Task: estimate the r2SCAN result for gallium bismide (I4/m) (4 GPa).
Answer: average volume per atom 24.3 Å3/atom